## Cu<sub>4</sub>CoSnSiS<sub>7</sub> (P1)
MS1 results
remark: not the ground state
calculated band gap: 0.64 eV